Simulation summary

- MgZr2Rh (P4mm), (110) surface, 4.6 Å film: WC (remark: doubtful) DOS within ~0.2 eV of EF 0.897 states/eV per atom
- C4OZr8 (#115), neutral missing carbon atom (site 3 of 3), pure-element reservoirs, 26-atom supercell: PBEsol E_f 2.40 eV
- Pd2CuAl3 (P-3m1), (11-20) surface, 6.4 Å film: PET-OMat-S (machine-learned potential) E_surf 1.05 J m-2
- Ca2MnI6, neutral Mn-on-Ca antisite in a sheet, 36-atom cell: PBEsol ionisation energy 5.79 eV